NpHCl5 (C2/c); r2SCAN+rVV10; average Bader volume of Np: 18.7 Å^3; average Bader volume of H: 2.6 Å^3; average Bader volume of Cl: 32.0 Å^3
monoclinic Ag2F8NiTl (P2/m, #10); r2SCAN+U; energy above the convex hull: 43 meV atom⁻¹; theoretical density: 5.91 g/cc; ΔHf (incl. SOC): -1.740 eV/atom
orthorhombic Br4MnSr (Cccm, #66); r2SCAN+U+rVV10 shifted to the HSE06 gap; refractive index for 589 nm light polarised parallel to the a-axis: 1.79; nb(589 nm): 1.80; real part of the refractive index for E ∥ c at 589 nm: 1.81
Na2TlNbS4 (Fmm2); r2SCAN with spin–orbit coupling; SOC-induced valence-band spin splitting: 0.00 meV; spin-splitting parameter α of the valence band: 0.06 eV Å; spin-orbit-induced spin splitting in the conduction band: 0.00 meV